First-principles data

* Cu2ZnSnS4 [I-4]: DFT-PBE computed maximum bandgap in the neighbourhood of the Fermi energy 0.511 eV, computed E_LUMO − E_HOMO 0.082 eV
* ordered Sc0.75Al0.25N [Pm-3m]: PET-OMat-S (machine-learned potential) maximum zone-centre phonon frequency ω_max of the modelled cell 551.1 1/cm, E_mix (ref. ScN and AlN, both Fm-3m) 125.1 meV/atom